Task: estimate the r²SCAN result for the (001) surface of Hf3Co4Pd2In3 (I4/mmm).
Answer: surface energy σ 1.77 J m-2

Q: What does r²SCAN give for a (01$\bar{1}$2) slab of Cs$_3$BI$_6$ (No. 143)?
A: The surface energy σ is 0.04 J m-2.